[hybrid DFT (HSE06)] wurtzite CdS (space group P63mc), Pt on Cd's site, with the pure elements as reservoirs (remark: a hybrid suits this metal reservoir poorly; not checked against measurements): formation energy with Fermi level in mid gap = 2.70 eV, most stable charge with Fermi level in mid gap = 0.00 e, formation energy with Fermi level at valence band top (charge +1) = 1.91 eV, formation energy with Fermi level at valence band top (charge 0) = 2.70 eV, formation energy with Fermi level at valence band top (charge -1) = 4.46 eV
[HSE06 on r²SCAN geometries] amorphous In-Ga-Zn oxide (In:Ga:Zn = 5:1:6), O atom (neighbours Zn at 1.91 Å (which has 4 O), Zn at 1.93 Å (4 O), In at 2.11 Å (4 O); 2.7 Å from the defect) at interstitial H (charge -1; as H on metal; nearest metals Zn at 1.7 Å, In at 1.9 Å, Zn at 2.2 Å, Zn at 3.3 Å and In at 3.5 Å) (remark: such values missed their lab check; a learned potential made the glass; usually not the lowest form at this charge): quadrupole coupling C_Q of ¹⁷O = 4.46 MHz, field-gradient asymmetry η = 0.39
[r²SCAN+rVV10] wurtzite-type Zn0.67Mg0.33O(0001) capacitor with Rh-terminated RhAl(001) electrodes at zero bias, 8 cation planes thick, ordered alloy with zigzag chains of the rarer cation, CsCl-type RhAl strained to fit the film, abrupt single-domain model, at the interface that the polarization points toward (remark: not checked against measurements; the electrode is strained by up to 5.8%): distance from the film's outermost cations to the electrode's first plane = 2.14 Å, buckling of the electrode's first plane = 0.05 Å, Bader charge of the nearer half of the electrode = -2.50 e/nm², mean Bader charge of the film's outermost O = -1.38 e, greatest height of the film's O beyond its outermost cations = -0.60 Å
[HSE06 ΔSCF on r²SCAN+rVV10 geometries] bare monoclinic HfO2(001), surface Hf atom (bonded to 6 O; 0.8 Å below the adsorbate-free surface's top heavy atom) beside intact adsorbed HCOOH, coverage 0.95 per nm² (remark: its lab check passed, but had no case like this; the surface is metastable, as it has a lower form; at best metastable, as a reacted form is lower; a bond of the surface opens; less sure for a transition metal in a compound): core-level Hf 4f7/2 binding-energy shift (relative to the substrate's own line) = 0.19 eV
[LAK on r²SCAN geometries] amorphous In-Ga-Zn oxide (In:Ga:Zn = 1:4:1), Ga atom (bonded to 4 O and 1 H; to 5 O without the defect; 1.78 Å from the defect) at an O vacancy holding two H (charge +2; as one H on metal and a hydroxyl; the missing O was bonded to 1 In, 1 Ga and 1 Zn; nearest metals Ga at 2.1 Å, Zn at 2.2 Å, In at 2.7 Å, Ga at 2.8 Å and Zn at 3.1 Å) (remark: such values missed their lab check; a learned potential made the glass): quadrupole coupling C_Q of ⁷¹Ga = 9.8 MHz
[LDA on r²SCAN+rVV10 geometries] short-circuited Ru(0001)/HfO2(111)/Ru(0001) capacitor with a polar Pca2_1 film, 6 cation planes thick, hcp Ru strained to fit the film, abrupt single-domain model, polarization counted from cubic fluorite, with 1/2 O removed for each outermost cation at its top interface, polarized toward the top interface (remark: not checked against measurements): shift of the top interface's electron barrier from the stoichiometric interface's = -0.44 eV
[harmonic transition-state theory on r²SCAN+rVV10//rev-vdW-DF2] the reaction HCHO* → HCO* + H* on Ru(0001) precovered with 1.3 dmbd per nm², 1.59 nm² cell, dmbd: 2,3-dimethylbutadiene (remark: the same calculation in rev-vdW-DF2 missed its lab check on clean surfaces' barriers): log10 of the forward rate constant in s⁻¹ (200 °C) = 13.0, log10 of the forward rate constant in s⁻¹ (300 °C) = 13.1, log10 of the forward rate constant in s⁻¹ (400 °C) = 13.1
[DFT (r2SCAN)] amorphous In-Ga oxide (In:Ga = 3:1), O atom (bonded to 2 In and 1 Ga; 3.26 Å from the defect) at interstitial H (charge +1; as a hydroxyl; nearest metals In at 2.6 Å, In at 2.6 Å, In at 2.6 Å, In at 2.8 Å and In at 3.2 Å) (remark: not checked against measurements; a learned potential made the glass; includes a lasting rearrangement of the glass; without the cell's charged background, about 0.2 eV higher per unit of positive charge; with the core hole its sign may differ): initial-state O 1s binding-energy shift (relative to its element's mean in the defect-free film) = -0.11 eV, initial-state O 1s binding-energy shift (relative to the same atom without the defect) = 0.20 eV
[DFT (r2SCAN)] amorphous In-Ga-Zn-O (In:Ga:Zn = 1:3:6), O atom (neighbours Ga at 1.82 Å (which has 4 O), Zn at 1.98 Å (4 O), In at 2.06 Å (4 O)), quenched, defect-free, sample ID 7 (remark: not checked against measurements; a learned potential made the glass): initial-state O 1s binding-energy shift (relative to its element's mean in the defect-free film) = 0.15 eV
[r²SCAN+rVV10] clean Mo(110), loss peak (mostly the C-H stretch of CH3 bonded to N; the higher in wavenumber of 2 such) in the infrared difference spectrum (after less before, reacting groups only, field normal to the surface, 20 cm-1 line width) of the step NMe2* + H* → HNMe2 (earlier: HNMe2 dissociates at a bond to H), cell area 1.1 nm² (remark: such values missed their lab check in r2SCAN+rVV10; the product may have lower forms): harmonic wavenumber = 2982 cm-1
[DFT (r2SCAN)] NbSi2 (space group P6222), Co migration by the interstitial mechanism: Bader charge of Co (in the lowest state) = -1.83 e, magnetic moment of Co (in the lowest state) = 0 μB, relaxation volume (in the lowest state) = 12.5 Å³, shortest Co-Si distance (in the lowest state) = 2.10 Å, shortest Co-Nb distance (in the lowest state) = 2.68 Å
[r²SCAN+rVV10 with HSE06 band edges] rock-salt PbSe (space group Fm-3m), interstitial Na, in the growth that favours it most, with chemical potentials relative to the elements of -1.21 eV for Na (remark: a lower state may be missing; not checked against measurements): formation energy with Fermi level at valence band top (charge +1) = 0.55 eV, formation energy with Fermi level in mid gap = 0.91 eV
[DFT (r2SCAN)] InGaZnO4 (amorphous, quench rate = 3 K/ps), Zn atom (bonded to 4 O; 2.91 Å from the defect) (the lower in shift of 2 such) at an O vacancy with one H 3.6 Å away (charge -1; as H on metal; the missing O was bonded to 2 In and 1 Zn; the metals nearest to the vacant site are Zn at 1.4 Å, Ga at 1.5 Å, In at 2.4 Å, Zn at 2.9 Å and Zn at 3.5 Å) (remark: not checked against measurements; a learned potential made the glass; metals trap two of the electrons, and in HSE06 such forms are almost never as stable as charge +1; without the cell's charged background, about 0.2 eV higher per unit of positive charge; with the core hole its sign may differ): initial-state Zn 1s binding-energy shift (relative to its element's mean in the defect-free film) = 0.33 eV, initial-state Zn 1s binding-energy shift (relative to the same atom without the defect) = 0.26 eV
[transition-state theory with Eckart tunneling on ωB97M-V//ωB97X-D3(BJ)] protolytic elimination of HF from Rh(CH3O)2F4 + CH3OH to form Rh(CH3O)3F3 in the gas phase (remark: this method missed its lab check on rates): log10 of the reaction probability per collision (100 °C, high-pressure limit) = -8.5, log10 of the reaction probability per collision (200 °C, high-pressure limit) = -7.7, log10 of the reaction probability per collision (300 °C, high-pressure limit) = -7.1, log10 of the reaction probability per collision (400 °C, high-pressure limit) = -6.7
[ωB97M-V/SMD//B3LYP-D4] fourth transition state in the aqueous cleavage of the Si-N bond of Si(NH2)F2-N(SiH3)2 (a cluster model of silicon nitride) by H3PO4 with H3O⁺, 3 further explicit waters, etchant at 1 mol/L, its parts already together, associative path; at this point: H transfer: Si-N Wiberg bond order (bond to the leaving group) = 0.47, intrinsic atomic orbital charge on the central Si = 1.87 e, intrinsic atomic orbital charge on the leaving N = -1.08 e
[HSE06 at r²SCAN's lattice] zircon-type ZrSiO4, hydrogen–hydrogen defect pair (H_i–H_i), C2-symmetric defect with net charge 0: bond length H-H (at the defect) = 0.736 Å